DFT results

## galena (lead sulphide) (Fm-3m, No. 225)
PW91 results
computed smallest valence-to-conduction band gap at the same k-point: 0.428 eV
observed: smallest direct gap = 0.41 eV (rocksalt, 300 K, direct)

## GeSi3O8 (P3), at 1.5 GPa
HSE06@PBE results
computed smallest valence-to-conduction band gap at the same k-point: 6.864 eV

## CrAl9Sn3Si5 (P-62m)
DFT (PBE) results
total magnetic moment per atom: 0.00 μ_B/atom

## AlNbO4 (P-4m2), at 5 GPa
DFT (PBE) results
volume: 9.8 Å³/atom

## GeHf2O6 (C222)
DFT (r2SCAN) results
remark: doubtful: it includes the strain energy of another functional's geometry
formation energy: -2.93 eV/atom

## CoCu (Cmmm, No. 65)
DFT (PBE) results
total magnetic moment per atom: 0.82 μ_B/atom

## ordered V<sub>5</sub>Sn<sub>1.5</sub>Si<sub>1.5</sub> (P-62m, No. 189), -3.6% isotropic strain within the (10-10) plane
DFT (PBEsol) results
density of states within about 0.4 eV of the Fermi energy: 0.778 states/eV per atom
strain energy E<sub>s</sub>: 19.41 meV/atom
average in-plane stress (σ<sub>xx</sub> + σ<sub>yy</sub>)/2 (tensile > 0): -8.425 GPa

## H<sub>2</sub>O<sub>2</sub>Zn, 2D form, under an in-plane biaxial strain of +0.5%
DFT (PBEsol) results
frequency of the lowest Γ-point optical mode (negative values denote imaginary frequencies): 228.1 1/cm